Simulation summary

YBi2O3Cl3 (P2_1/m) was studied in r2SCAN+D4, where its total magnetic moment per atom equals 0.00 μB/atom.